Calculated properties

DFT-PBEsol predicts that Ca2Bi2O7 (P-1) (remark: doubtful) has a mean electronic relative permittivity of 4.992 and a long-wavelength refractive index (mean over directions) of 2.234. DFT (r2SCAN) predicts that Si (Ia-3) ((110) biaxial strain, ε = +1%) has an energy relative to the unstrained cell of 2.386 meV/atom and a mean in-plane stress, positive in tension of 2.098 GPa. HISS+SOC predicts that Ga3PAs2 (P3m1) has a calculated band gap of 1.97 eV. PET-OMat-S (machine-learned potential) predicts that the calcium ruthenium gallium nitride Ca2RuGaN (P4/mmm) has a bulk modulus of 80 GPa. DFT-PBEsol gives the potassium calcium antimonide KCaSb (P4/nmm) a calculated band gap of 1.54 eV. hybrid DFT (HSE06) predicts that the scandium bismuth selenide ScBiSe (I4/mmm) has a calculated band gap of 0.00 eV. hybrid DFT (HSE06) predicts that the calcium aluminum oxide Ca4Al6O13 (I-43m) (remark: without LO-TO splitting) has a highest zone-center phonon frequency of 869 cm⁻¹. hybrid DFT (HSE06) predicts that the niobium boride NbB2 (Pmmn) has a volume of 10.5 Å³ per atom. DFT (r2SCAN) predicts that Ni5Ag intermetallic (P4/mmm) (remark: without LO-TO splitting) has a highest zone-center phonon frequency of 286 cm⁻¹. DFT-PBEsol predicts that CdZn7S5Se3 (P3m1) has a lowest optical phonon at the zone centre (negative if imaginary) of 26.36 cm⁻¹. DFT-PBEsol predicts that La2Pd2GeAs (P-6m2) (at 1 GPa) has a volume of 21.8 Å³ per atom. DFT-PBEsol gives PbZn3TeSSe2 (Cm) a lowest optical phonon at the zone centre (negative if imaginary) of 52.29 cm⁻¹, a mean electronic relative permittivity of 9.432 and a long-wavelength refractive index (mean over directions) of 3.071.